Simulation summary

SiO$_{2}$(101) (α-cristobalite, 4.9 single silanols/nm²), band of the skeletal bend at CH bonded to two C and Hf (mixed with the bend of CH bonded to two C and Hf; skeletal bend at HfH bonded to five C, N and O; the higher in wavenumber of 2 such; 2 modes per cell) at the reacting site after the step O-Hf(C5H5)(NMe2)2* → O-HfH(C5H5)(NMe2)* + MeN=CH2 (earlier: HfCp(NMe2)3 binds at O-H and loses NMe2 as HNMe2), cell area 1.6 nm² | rev-vdW-DF2 (remark: not checked against measurements; the product may have lower forms) | infrared intensity (per cell, field normal to the surface) 2.8 km/mol
(001) face of silicon (2×1 structure, rest of the surface covered with H), band of the bend of H bonded to Ge and Si (mixed with the bend of GeH bonded to two Si; the lower in wavenumber of 2 such; one mode per cell) at the reacting site after the step Cl* + H* → HCl(g) (with both atoms from the first of two neighbouring top atoms that aren't dimerised (SiH-Cl and GeH-H); each site atom also has an outer H), cell area 2.4 nm² | rev-vdW-DF2 (remark: not checked against measurements; the product may have lower forms) | infrared intensity (per cell, field normal to the surface) 0.0 km/mol
hydroxylated α-Al$_{2}$O$_{3}$(0001) (15.3 bridging OH/nm²), band of the C-H stretch of CH bonded to two C and Hf (the higher in wavenumber of 2 such; 4 modes per cell) at the reacting site after the step O-H* + Hf(MeCp)2Me(OMe) → O-Hf(MeCp)2(OMe)* + CH4, cell area 1.4 nm² | rev-vdW-DF2 (remark: not checked against measurements; the product may have lower forms) | infrared intensity (per cell, field normal to the surface) 4.4 km/mol
β-Si$_{3}$N$_{4}$(0001) (NH$_{2}$: 6.0 nm⁻², NH: 6.0 nm⁻²), band of the umbrella of CH3 bonded to C (mixed with the wag of CH2 bonded to C and N; 4 modes per cell) at the reacting site after the step N-H* + Hf(NEtMe)4 → N-Hf(NEtMe)3* + HNEtMe, cell area 1.5 nm² | r²SCAN+rVV10 (remark: not checked against measurements; the product may have lower forms) | infrared intensity (per cell, field normal to the surface) 11 km/mol